Computed values

crystal, case, functional, remark, result
gas-phase reaction Ir(allyl)(C2H4)2 → Ir(allyl)(C2H4) + C2H4, -, CCSD(T)//PBE0-D3(BJ), not checked against measurements, BDE at 298 K 152.5 kJ/mol
gas-phase reaction Cu(acac)(vtms) → Cu(acac) + SiMe3(vinyl), "acac: acetylacetonato, vtms: vinyltrimethylsilane", ωB97M(2)//PBE0-D3(BJ), this method missed its lab check, BDE at 298 K 187.6 kJ/mol
the gas-phase reaction Rh(iPr-amd)(cod) → Rh(iPr-amd) + cod, "cod: 1,5-cyclooctadiene, iPr-amd: N,N'-diisopropylacetamidinato", ωB97M-V//PBE0-D3(BJ), not checked against measurements; the functionals disagree widely; a ground state's spin is unsure, "BDE at 298 K 339.6 kJ/mol; reaction Gibbs energy, ΔrG, at T = 298 K and p = 1 bar 272 kJ/mol; reaction Gibbs energy, ΔrG, at T = 500 K and p = 1 bar 226 kJ/mol; reaction Gibbs energy, ΔrG, at T = 700 K and p = 1 bar 182 kJ/mol"
gas-phase reaction SiH3(OtBu) → SiH3 + OtBu, -, r²SCAN-D4//PBE0-D3(BJ), not checked against measurements, BDE at 298 K 429.2 kJ/mol
gas-phase reaction LaCp2(SMe) → LaCp2 + SMe, -, CCSD(T)//PBE0-D3(BJ), not checked against measurements; a large T1 diagnostic, BDE at 298 K 369.5 kJ/mol
the gas-phase reaction SiH(NMe2)3 → Si(NMe2)3 + H, -, ωB97M(2)//PBE0-D3(BJ), -, BDE at 298 K 397.8 kJ/mol
gas-phase reaction Co(acac)3 → Co(acac)2 + acac, acac: acetylacetonato, r²SCAN-D4//PBE0-D3(BJ), not checked against measurements; the functionals disagree widely, BDE at 298 K 248.6 kJ/mol
the gas-phase reaction SnEtCl3 → SnCl3 + Et, -, CCSD(T)//PBE0-D3(BJ), -, BDE at 298 K 278.6 kJ/mol
the gas-phase reaction ZnHCl → ZnH + Cl, -, ωB97M-V//PBE0-D3(BJ) in PySCF, -, BDE at 298 K 453.5 kJ/mol
the gas-phase reaction InH3(PMe3) → InH3 + PMe3, -, ωB97M-V//PBE0-D3(BJ), this method missed its lab check, "BDE at 298 K 81.2 kJ/mol; reaction Gibbs energy, ΔrG, at T = 298 K and p = 1 bar 42 kJ/mol; reaction Gibbs energy, ΔrG, at T = 500 K and p = 1 bar 14 kJ/mol; reaction Gibbs energy, ΔrG, at T = 700 K and p = 1 bar -15 kJ/mol"
the gas-phase reaction CuI → Cu + I, -, r²SCAN-D4//PBE0-D3(BJ), -, BDE at 298 K 276.1 kJ/mol
gas-phase reaction In(iPr-amd)3 → In(iPr-amd)2 + iPr-amd, "iPr-amd: N,N'-diisopropylacetamidinato", ωB97M-V//PBE0-D3(BJ), not checked against measurements, "BDE at 298 K 352.9 kJ/mol; reaction Gibbs energy, ΔrG, at T = 298 K and p = 1 bar 283 kJ/mol; reaction Gibbs energy, ΔrG, at T = 500 K and p = 1 bar 233 kJ/mol; reaction Gibbs energy, ΔrG, at T = 700 K and p = 1 bar 184 kJ/mol"
gas-phase reaction GaH2(NEtMe) → GaH2 + NEtMe, -, ωB97M-V//PBE0-D3(BJ), not checked against measurements, "BDE at 298 K 331.5 kJ/mol; reaction Gibbs energy, ΔrG, at T = 298 K and p = 1 bar 279 kJ/mol; reaction Gibbs energy, ΔrG, at T = 500 K and p = 1 bar 245 kJ/mol; reaction Gibbs energy, ΔrG, at T = 700 K and p = 1 bar 211 kJ/mol"
gas-phase reaction SnH3(vinyl) → SnH3 + vinyl, -, r²SCAN-D4//PBE0-D3(BJ), not checked against measurements, BDE at 298 K 287.9 kJ/mol
gas-phase reaction AlCl2(dmp) → AlCl2 + dmp, dmp: 3-dimethylaminopropyl, CCSD(T)//PBE0-D3(BJ), not checked against measurements, BDE at 298 K 470.8 kJ/mol
gas-phase reaction InMe2(NMe2) → InMe2 + NMe2, -, r²SCAN-D4//PBE0-D3(BJ), not checked against measurements, BDE at 298 K 238.7 kJ/mol
gas-phase reaction ZrI → Zr + I, -, CCSD(T)//PBE0-D3(BJ), not checked against measurements; spin-orbit coupling is treated only roughly; a ground state's spin is unsure, BDE at 298 K 299.3 kJ/mol
gas-phase reaction Mn(Me-amd)2 → Mn(Me-amd) + Me-amd, "Me-amd: N,N'-dimethylacetamidinato", ωB97M(2)//PBE0-D3(BJ), not checked against measurements, BDE at 298 K 378.7 kJ/mol
the gas-phase reaction ReI2 → ReI + I, -, PBE0-D3(BJ), a ground state's spin is unsure, BDE at 298 K 329.1 kJ/mol; entropy of reaction at 298 K and 1 bar 132 J/(mol K)
gas-phase reaction Fe(CO)4(PMe3) → Fe(CO)3(PMe3) + CO, -, CCSD(T)//PBE0-D3(BJ), a ground state's spin is unsure; the program warned about an electronic state, BDE at 298 K 196.5 kJ/mol
gas-phase reaction GaH2(hmds) → GaH2 + hmds, hmds: bis(trimethylsilyl)amido, ωB97M(2)//PBE0-D3(BJ), not checked against measurements, BDE at 298 K 413.4 kJ/mol
gas-phase reaction B(NH2)(NMe2)2 → B(NH2)(NMe2) + NMe2, -, r²SCAN-D4//PBE0-D3(BJ), not checked against measurements, BDE at 298 K 418.3 kJ/mol
gas-phase reaction BMe2Cl → BMe2 + Cl, -, ωB97M(2)//PBE0-D3(BJ), not checked against measurements, BDE at 298 K 524.0 kJ/mol
gas-phase reaction ZnCl2(py) → ZnCl2 + pyridine, py: pyridine, r²SCAN-D4//PBE0-D3(BJ), not checked against measurements, BDE at 298 K 108.6 kJ/mol
gas-phase reaction Ca(OtBu)2 → Ca(OtBu) + OtBu, -, PBE0-D3(BJ), not checked against measurements, BDE at 298 K 381.8 kJ/mol; entropy of reaction at 298 K and 1 bar 154 J/(mol K)
gas-phase reaction Sb(NHMe)3 → Sb(NHMe)2 + NHMe, -, ωB97M-V//PBE0-D3(BJ), not checked against measurements, "BDE at 298 K 256.0 kJ/mol; reaction Gibbs energy, ΔrG, at T = 298 K and p = 1 bar 202 kJ/mol; reaction Gibbs energy, ΔrG, at T = 500 K and p = 1 bar 164 kJ/mol; reaction Gibbs energy, ΔrG, at T = 700 K and p = 1 bar 127 kJ/mol"
gas-phase reaction In(SiH3)3 → In(SiH3)2 + SiH3, -, r²SCAN-D4//PBE0-D3(BJ), not checked against measurements, BDE at 298 K 233.8 kJ/mol
gas-phase reaction SnCl3(OH) → SnCl2(OH) + Cl, -, ωB97M(2)//PBE0-D3(BJ), -, BDE at 298 K 355.7 kJ/mol
gas-phase reaction GeMe3(OiPr) → GeMe3 + OiPr, -, r²SCAN-D4//PBE0-D3(BJ), not checked against measurements, BDE at 298 K 371.2 kJ/mol
gas-phase reaction AuCl(PH3) → AuCl + PH3, -, CCSD(T)//PBE0-D3(BJ), -, BDE at 298 K 231.5 kJ/mol
gas-phase reaction SnMe(NH2)3 → SnMe(NH2)2 + NH2, -, CCSD(T)//PBE0-D3(BJ), not checked against measurements, BDE at 298 K 314.5 kJ/mol
the gas-phase reaction BaH2 → BaH + H, -, PBE0-D3(BJ), not checked against measurements, BDE at 298 K 231.2 kJ/mol; entropy of reaction at 298 K and 1 bar 93 J/(mol K)